Simulation summary

compound  symmetry  case  measured  method  result
orthorhombic Cd4ZnS4Te  Imm2, orthorhombic  -  -  LDA  E_form -0.6 eV per atom
trigonal molybdenum hemicarbide  P-3m1, trigonal  -  -  r2SCAN  frequency of the lowest Γ-point optical mode (negative values denote imaginary frequencies) 190.1 cm-1
orthorhombic GaB3Sb3As  Pmm2, orthorhombic  -  -  LAK  average volume per atom 20 Å^3/atom
trigonal Sr3SSe2  P-3m1, trigonal  -  -  r2SCAN  effective mass of electrons 0.40 m0
hexagonal Sc2AsS  P6_3/mmc, hexagonal  -  -  PET-OMat-S (machine-learned potential)  average volume per atom 20 Å^3/atom
ZrCu2Si2  Fmmm  -  -  HSE06  DOS near EF (about ±0.4 eV) 0.200 states/eV per atom
orthorhombic IrAsTe  Pmn2_1, orthorhombic  -1% (100) biaxial strain  -  PBEsol  frequency of the lowest Γ-point optical mode (negative values denote imaginary frequencies) 96.05 cm-1
B2 IrAl  Pm-3m  -2.25% uniaxial strain along [001]  -  LDA  DOS near EF (about ±0.2 eV) 0.367 states/eV per atom; ⟨vF⟩ 3.179 10⁵ m/s; E_strain 6.471 meV/atom; longitudinal stress in uniaxial tension (+) or compression (−) -7.148 GPa
G-phase MnAl12  -  -  -  SevenNet-l3i5 (machine-learned potential)  E_form -0.1 eV per atom
Ca2Pd3Au  R-3m  -  -  r2SCAN  average volume per atom 19 Å^3/atom
cubic BaSrAuP  F-43m, cubic  -  -  LDA  hole effective mass (harmonic mean over directions) 0.206 m0; polycrystalline shear modulus in the Voigt-Reuss-Hill approximation 27.25 GPa; Young's modulus (Voigt–Reuss–Hill average) 69.64 GPa; elastic tensor component C11 100.2 GPa; elastic tensor component C12 28.31 GPa
monoclinic hafnium(IV) silicate  P2_1/m, monoclinic  -  HfSiO4 (hafnon (zircon structure), I41/amd): formation enthalpy = -2050.6 kJ/mol (298 K, drop solution calorimetry)  PBEsol  E_form -3.1 eV per atom